Calculated properties

At the r2SCAN+U, for one domain at 0 K level, potassium ferrite (KFeO2) in Pna21 shows an abs(d33) of 11.2 pC/N.
According to r2SCAN, for one domain at 0 K, NaNbO3 in Pc has an abs(d33) of 66.4 pC/N.
According to r2SCAN, for one domain at 0 K, barium orthotitanate (Ba2TiO4) in Fmm2 has an abs(d33) of 27.9 pC/N.
At the r2SCAN, for one domain at 0 K level, Zr2TiGeO8 in I-42m shows an abs(d33) of 0.0 pC/N.
At the PBEsol+U, for one domain at 0 K level, beta-sodium ferrite shows an abs(d33) of 12.4 pC/N.
At the r2SCAN, for one domain at 0 K level, BaZn3O4 in Cmc21 shows an abs(d33) of 44.3 pC/N.
According to r2SCAN, for one domain at 0 K, aluminum oxyhydroxide (AlO(OH)) in Pmn21 has an abs(d33) of 4.8 pC/N.
According to r2SCAN, for one domain at 0 K, zinc silicate-II has an abs(d33) of 0.0 pC/N.
According to r2SCAN, for one domain at 0 K, lithium metavanadate (LiVO3) in R3c has an abs(d33) of 8.4 pC/N.
At the r2SCAN, for one domain at 0 K level, ScAl7N8 in P3m1 shows an abs(d33) of 7.6 pC/N.
At the r2SCAN, for one domain at 0 K level, HfSnC6 in P63mc shows an abs(d33) of 1.9 pC/N.
According to r2SCAN, for one domain at 0 K, LiMgScWN4 in Pc has an abs(d33) of 36.2 pC/N.
According to r2SCAN, for one domain at 0 K, wurtzite lithium bromide in P63mc has an abs(d33) of 16.3 pC/N.
According to r2SCAN, for one domain at 0 K, ScAl16N17 in Cmc21 has an abs(d33) of 6.5 pC/N.